formula	space group	system	method	remark	result
SrRuGe3	P63/mmc	-	rev-vdW-DF2	doubtful: it includes the strain energy of another functional's geometry	E_form -0.35 eV/atom
ordered In0.75Ga0.25P0.5Sb0.5	No. 160	Ge(Ga), 1 in 4	DFT (r2SCAN)	-	cell length a 4.350 Å; lattice parameter c 42.41 Å; doped-site bond distance d_avg, averaged over the 4 nearest neighbours 2.630 Å; relative change in mean atomic volume 0.761 %
L21 NbRu2Al	-	-	rMS-RPBEl	-	average DOS within approximately ±0.4 eV of the Fermi level 0.086 states/eV per atom
B1 Ga4 P5(11-20)	No. 160	5.6 Å film	rMS-RPBEl	doubtful: it includes the strain energy of another functional's geometry	γ_surf 0.58 J m⁻²
TaMnPt2	I4/mmm	-	hybrid DFT (HSE06)	doubtful: it includes the strain energy of another functional's geometry	E_form -0.68 eV/atom
Cu3 Ni2 Pt1	No. 187	-	hybrid DFT (HSE06)	doubtful: it includes the strain energy of another functional's geometry	E_form 0.08 eV/atom
Cu1 Sc2 Y1	-	film with its surfaces parallel to the (110) planes, about 8 Å thick (on the ordered crystal's own axes)	hybrid DFT (HSE06)	-	average DOS within approximately ±0.2 eV of the Fermi level 0.807 states/eV per atom
ordered PtSn0.5Ge0.5Se	No. 4	-	DFT (r2SCAN)	-	E_form -0.61 eV/atom
Co1 Si1 V1(11-20)	No. 186	7.7 Å film	DFT (r2SCAN)	-	average distance from each atom to its closest neighbor 2.259 Å; slab thickness d between the centres of the outermost atoms 6.008 Å; minimum nearest-neighbour distance 2.226 Å
In1 Se4 Sn3(110)	No. 123	5.9 Å film	hybrid DFT (HSE06)	-	average DOS within approximately ±0.2 eV of the Fermi level 0.139 states/eV per atom
Ba2 O6 Se1 Sr1	No. 225	As(O), 1 in 24	DFT (r2SCAN)	-	total spin moment ms of the cell 1 μ_B; largest atomic spin magnetic moment 0.318 μ_B
ordered Mg1.5Zn0.5SnO4	No. 44	neutral V(O) (next to 1 Mg, 2 Sn and 1 Zn), 28-atom cell, from the pure elements	r2SCAN+D3(BJ)	-	E_form 4.94 eV
W4Mo2C3	Cm	-	hybrid DFT (HSE06)	-	average DOS within approximately ±0.2 eV of the Fermi level 0.479 states/eV per atom
Ba2 Cu3 O5(010)	No. 71	7.9 Å film	DFT (r2SCAN)	-	γ_surf 0.84 J m⁻²
Al3 As1 Sb2	No. 6	Si(Al) (site 4 of 6), 1 in 12	rSCAN	-	calculated widest band gap in the vicinity of the Fermi level 0.275 eV; calculated electronic gap between occupied and empty levels 0.000 eV
Co1 Ni4 Pt4(100)	No. 139	15.8 Å film	hybrid DFT (HSE06)	-	magnetization M 0.87 μB/atom
Cr1 In2 S4	No. 74	-	PET-OMat-S (machine-learned potential)	-	E_form -0.56 eV/atom
Al1 Ba1 F1 O4 Sr2	No. 140	In(Sr), 1 in 8	r2SCAN+D3(BJ)-ATM	-	total spin moment ms of the cell 1 μ_B; largest atomic spin magnetic moment 0.226 μ_B
ordered Mg0.5Zn0.5SiSbAs	No. 5	-	DFT (PBEsol)	-	E_form -0.07 eV/atom
ordered LaIr2Sn1.5Ge0.5	No. 115	-	DFT (PBEsol)	-	average DOS within approximately ±0.4 eV of the Fermi level 0.563 states/eV per atom
S4 Sb6 Te5	No. 12	isolated sheet, 2 layers	HISS+SOC	-	calculated Eg 0.84 eV
Cd4Hg3S5Se2	Cm	P substituting for S (site 4 of 5), 1 in 15	hybrid DFT (HSE06)	doubtful: it includes the strain energy of another functional's geometry	substitution energy 1.95 eV
La8CuSn2	P-1	(010) surface, 19.3 Å film	DFT (PBEsol)	-	γ_surf 0.96 J m⁻²
In3Ga3AlAs7	Cm	Zn substituting for Ga (site 2 of 3), 1 in 9	DFT (LDA)	doubtful: it includes the strain energy of another functional's geometry	substitution energy 0.60 eV
Be1 Mg1 Se2	No. 8	-	hybrid DFT (HSE06)	-	calculated widest band gap in the vicinity of the Fermi level 3.696 eV; calculated electronic gap between occupied and empty levels 3.696 eV
Ga3Al2N2P3	Cm	(010) surface, 5.3 Å film	HISS	-	calculated smallest valence-to-conduction band gap at the same k-point 1.955 eV
platinum diselenide	No. 205	-	DFT (PBEsol)	-	bulk elastic modulus 130 GPa
Cs2SrMgBi2	P-4m2	neutral Sr-on-Cs antisite, 24-atom cell	hybrid DFT (HSE06)	-	calculated electronic gap between occupied and empty levels 0.000 eV
eta2-AlCu	-	neutral V(Al) (next to 6 Al and 6 Cu), 30-atom cell	rev-vdW-DF2	-	average DOS within approximately ±0.4 eV of the Fermi level 0.234 states/eV per atom
Sc3Se	Pnma	neutral Sc interstitial, 32-atom cell	DFT (r2SCAN)	-	average DOS within approximately ±0.4 eV of the Fermi level 0.910 states/eV per atom
Bi1 C2 Y4 Zn1	No. 187	Zr(Y) (site 2 of 2), 1 in 16	optB88-vdW	doubtful: it includes the strain energy of another functional's geometry	substitution energy -0.20 eV
Al2 C2 Hf3 Nb1	No. 156	neutral C(i), 32-atom cell, from the pure elements	MS2	doubtful: it includes the strain energy of another functional's geometry	E_form 1.23 eV